compound; symmetry; case; theory; remark; substitution energy E_sub [eV]
Ni2 Si1; No. 62; Cu incorporated on the Ni sublattice (Cu_Ni) (site 1 of 2), sublattice concentration 1/16; r2SCAN-L; doubtful: it includes the strain energy of another functional's geometry; 0.78
NdPt2; Fd-3m; Y substituting for Nd, 1 in 8; PET-OMat-S (machine-learned potential); -; -0.15